Simulation summary

PBEsol predicts that BaHfZn2 [P4/mmm] (-2% uniaxial strain along [110]) has a lowest optical phonon frequency at Γ (imaginary shown as negative) of 62.44 1/cm.